| crystal | case | experiment | theory | static dielectric constant |
|---|---|---|---|---|
| magnesium aluminate spinel | +1.2% strain applied along the [111] axis | unstrained MgAl2O4 (spinel, Fd-3m): static permittivity = 8.4 (single crystal, 298 K, at 1 MHz) | DFT (r2SCAN) | 8.1 |